Formula; Symmetry; Method; E(lowest non-altermagnetic order) − E(lowest altermagnetic order) [meV per magnetic atom]
sarcopside-type trinickel bis(orthophosphate); -; r2SCAN+U; 0.0
Co3C; Pnma; DFT-r2SCAN; -80.4
Mn6N; C2/m, monoclinic; DFT-r2SCAN; -49.3